Simulation summary

crystal, symmetry, functional, density of states N(E) averaged over approximately E_F ± 0.4 eV [states/eV per atom]
WRu₃O₈, "C2/m, no. 12", DFT (r2SCAN), 0.530
monoclinic Nb₆C₅, -, RPBE, 0.338